Simulation summary

Within r2SCAN+U+rVV10, CsLiMnCl4 (P2_1/m) is found to have a total magnetic moment per atom of 0.0 μB per atom.
TlMnTiS3 (Cmcm) was studied in DFT (r2SCAN), where its total magnetic moment per atom equals 0.0 μB per atom.
Within DFT (r2SCAN), Mg2VCo5B2 (P4/mbm) is found to have a total magnetic moment per atom of 0.0 μB per atom.
Within r2SCAN+U+rVV10, Cu(NH3)2CO3 (P21/c) is found to have a total magnetic moment per atom of 0.0 μB per atom.
cesium hexafluoroosmate(V) (R-3) was studied in DFT (r2SCAN), where its total magnetic moment per atom equals 0.0 μB per atom.
Ti4Ni3Ru (P4/mmm) was studied in DFT (r2SCAN), where its total magnetic moment per atom equals 0.0 μB per atom.
MnAu14Ge (Amm2) was studied in DFT (r2SCAN), where its total magnetic moment per atom equals 0.0 μB per atom.
Ba2Ca2Rh (C2/m) was studied in r2SCAN+rVV10, where its total magnetic moment per atom equals 0.0 μB per atom.